{"formula": "GaAlAs2 (P-4m2) doped with zinc to 6.8×10²⁰ cm⁻³ (6.25% of the aluminum sites)", "case": "ordered alloy, periodic array of neutral dopants, at the undoped r2SCAN lattice", "xc": "r2SCAN", "remark": "not checked against measurements", "mean linear lattice strain if the cell were freed [%]": -0.025, "lattice strain along c if the cell were freed [%]": 0.024, "lattice strain perpendicular to c if the cell were freed [%]": -0.049, "linear lattice strain per dopant density [Å³]": -0.36, "calculated change in the band gap from the dopants' lattice strain alone [eV]": 0.001}